B4P2AsSb in No. 115 by HISS (remark: without LO-TO splitting) => ω_max(Γ) 798 cm^-1
SnGa2ZnAs4 in No. 121 by DFT-HSE06 => computed minimum direct band gap 0.921 eV, harmonic average of the effective mass of holes over crystal directions 0.119 m_e
RbInO2 in R-3m by PBEsol+D3 => computed band gap 2.2 eV
HfSc2Te4 in No. 65, under biaxial strain of +2% in the (001) plane by BEEF-vdW => computed band gap 0.0 eV
In3AlN3As in Cm by N12 => DOS within ~0.2 eV of EF 0.123 states/eV per atom
TiSi3C4 in Amm2, +1% biaxial strain in the (001) plane by PET-OMat-S (machine-learned potential) => direction-averaged lattice contribution to the thermal conductivity at 300 K 100.3 W/(m·K), average κL at 300 K (isotopically pure) 109.6 W/(m·K)
CdMg5Te6 in No. 157 by M05-2X => computed band gap 5.2 eV
MgZr2Rh in P4mm by optB88-vdW (remark: without LO-TO splitting) => ω_max(Γ) 283 cm^-1
Ag5BrI4 in No. 139 by DFT-PBEsol => formation energy per atom -0.3 eV atom⁻¹
Pd2PtMg in No. 123 by LAK (remark: doubtful: it includes the strain energy of another functional's geometry) => formation energy per atom -0.5 eV atom⁻¹
LaBa3C4 in No. 139 by DFT-r2SCAN => theoretical density 5.307 g cm⁻³, average nearest-neighbor distance ⟨dNN⟩ 2.527 Å, a-axis lattice constant 5.959 Å, c lattice constant 10.56 Å, average C-site bond length (6 nearest neighbors) 2.875 Å
Hf3MgN in No. 221 by DFT-HSE06 => DOS within ~0.2 eV of EF 0.516 states/eV per atom